## non-crystalline In–Ga–Zn oxide with [In]:[Ga]:[Zn] = 1:3:6, Zn atom (bonded to 5 O; 3.74 Å from the defect) at an O vacancy (charge +2; the missing O was bonded to 2 Ga and 1 Zn; nearest metals Ga at 1.8 Å, Zn at 2.0 Å, Ga at 2.7 Å, Zn at 3.0 Å and Zn at 3.5 Å)
DFT (r2SCAN) results
remark: not checked against measurements; a learned potential made the glass; includes a lasting rearrangement of the glass; without the cell's charged background, about 0.2 eV higher per unit of positive charge; with the core hole its sign may differ
initial-state Zn 1s binding energy relative to the average for zinc in the defect-free film: -0.08 eV
Zn 1s BE shift (initial state only, same atom, defective minus pristine): -0.10 eV